First-principles data

- Sc₃Al₂N₅ (Immm), (001)-oriented surface, 15.2-Å-thick slab: SCAN conduction band minimum below the vacuum level 2.2 eV
- rutile titanium dioxide, (110)-oriented surface, 6.5-Å-thick slab: PBE+U conduction band minimum below the vacuum level 4.5 eV; vs experimental value: TiO2 (rutile, P42/mnm): electron affinity 4 eV (single crystal, vacuum-reduced n-type, derived using Au work function 4.9 eV, Au Schottky barrier height)
- GeO2, (0001) film, about 10 Å thick, with Se for the outermost O: DFT (LDA) conduction band minimum below the vacuum level 5.5 eV
- Ga₅P₂As₂Sb (R3m), (112̄0)-oriented surface, 6.1-Å-thick slab: DFT (LDA) conduction band minimum below the vacuum level 4.9 eV
- MgZn₃O₄ (Amm2), (010)-oriented surface, 11.9-Å-thick slab: WC conduction band minimum below the vacuum level 5.9 eV
- MgI₂ (magnesium iodide), isolated sheet: DFT-HSE06 conduction band minimum below the vacuum level 2.5 eV
- CuInTe2 (I-42d), (110) surface, 8.9 Å film: HSE03 conduction band minimum below the vacuum level 3.9 eV
- Al₄SiO₈ (C2/m), (001)-oriented surface, 7.4-Å-thick slab: RPBE conduction band minimum below the vacuum level 3.9 eV
- δ-gallium selenide (P6₃mc), isolated sheet, layer count 1: DFT (LDA) conduction band minimum below the vacuum level 4.1 eV; vs experimental value: GaSe (phase not stated): electron affinity 3.35 eV
- Sr₂GaTaO₆ (strontium gallium tantalate) (I4/m), (100)-oriented surface, 8.3-Å-thick slab: DFT-r2SCAN conduction band minimum below the vacuum level 2.5 eV
- rutile-type silica, (100)-oriented surface, 10.5-Å-thick slab: DFT-r2SCAN conduction band minimum below the vacuum level 3.5 eV; vs experimental value: SiO2 (phase not stated): electron affinity 0.9 eV
- In2BrCl, sheet: DFT-PBE (remark: doubtful) conduction band minimum below the vacuum level 2.5 eV
- AuAgI2 (R3m), (11-20) surface, 9.1 Å film: revPBE (remark: doubtful: the cells may differ in a second way, such as a distortion that only some of them made, so their differences needn't come from the stated change) conduction band minimum below the vacuum level 3.6 eV
- MgCdSTe (P3m1), (112̄0)-oriented surface, 4.3-Å-thick slab: PBEsol+D3(BJ) conduction band minimum below the vacuum level 3.4 eV
- TiSnS₄, (110)-oriented film, ~8 Å thick, indexed on the ordered crystal's axes, outermost S replaced by Te: DFT (LDA) conduction band minimum below the vacuum level 5.7 eV
- Mg3P2 (P-3m1), (11-20) surface, 8.3 Å film: DFT-PBE conduction band minimum below the vacuum level 3.4 eV